{"formula": "tetragonal Ti2Mn2CoRhGe2", "sg": "P-4m2", "xc": "r²SCAN", "formation enthalpy [eV per atom]": -0.42}
{"formula": "hexagonal lanthanum cobalt germanide (LaCo6Ge4)", "sg": "P-6m2", "xc": "r²SCAN", "formation enthalpy [eV per atom]": -0.20}